Calculated properties

We ran ωB97M-V/SMD//B3LYP-D4 on the second transition state in the aqueous cleavage of the Si-Si bond of Si(OH)3-SiH2CH3 (a cluster model of carbon-doped silicon) by HF2⁻ (3 further explicit waters, etchant at 1 mol/L, associative path; at this point: Si-Si breaks and H transfer) and found that its Si(central)–Si(leaving) Wiberg index is 0.15, its IAO atomic charge at the Si centre is 1.95 e and its IAO atomic charge on the departing Si atom is -0.04 e.

We ran r²SCAN on a V_O–F pair near the amorphous Al2O3/β-Ga2O3(-201) heterointerface (d_int = 5.0 Å (in a-Al2O3, from interface #1)) (remark: one site in one model; not checked against measurements) and found that its F binding energy at fixed charge state q = +1 (free-atom reference, positive = bound) is 7.32 eV.

We ran r2SCAN+rVV10 on a Hf atom (bonded to 4 N, and to 2 O of the surface) of intact adsorbed Hf(NMe2)4 on hydroxylated anatase TiO2(001) at a terminal OH coverage of 4.7 nm⁻² (surface coverage 0.78 nm⁻²) (remark: the real surface's full reconstruction is left out; at best metastable, as a reacted form is lower) and found that its length of the shortest hafnium–nitrogen bond is 2.05 Å, its largest bonded Hf–N distance is 2.36 Å, its shortest Hf–O_surf bond distance is 2.22 Å, its max. Hf-O bond length (adsorbate-substrate) is 2.26 Å and its height h above the top non-H atom of the adsorbate-free slab is 0.6 Å.

When the cleavage of CH3N* into CH3* and N* on the Al/Cu-terminated (101) surface of θ-phase CuAl2 is calculated with rev-vdW-DF2 (remark: this method missed its lab check), the reaction barrier measured from the adsorbed reactant is 1.92 eV.